First-principles data

Zn$_{2}$As$_{2}$O$_{7}$ in C2/m, biaxial ε$_{∥}$ = +1.2%, (010) plane by MACE-MPA-0 (machine-learned potential) → E$_{strain}$ 1.677 meV/atom, mean in-plane stress (negative in compression) 1.780 GPa